clean tungsten (110) surface, reaction AlCl3 → AlCl2* + Cl* at a full inhibitor layer of (dimethylamino)trimethylsilane (bound by SiMe3(NMe2) → SiC5H14N* + ½ H2; 2.0 per nm²), less one molecule per cell,, in-plane cell area 1.48 nm² by r2SCAN+rVV10 => reacting Al-Cl distance at the transition state 2.71 Å, reacting Al-W distance at the transition state 2.88 Å, reacting Cl-W distance at the transition state 2.65 Å